- Si diffusion along the Σ5 (001) twist grain boundary in bcc W: DFT-PBEsol (remark: the same calculation in r2SCAN missed its lab check) segregation energy from its most stable site in bulk W (negative if bound) -1.41 eV